Calculated properties

HSE06+D3(BJ) gives Au1 F4 Rh1 (No. 65) (remark: doubtful) a hole mass (harmonic mean over directions) of 2.280 m_e.
EV93 predicts that Sc2B2AlN5 (R3m) has a hole mass (harmonic mean over directions) of 0.501 m_e.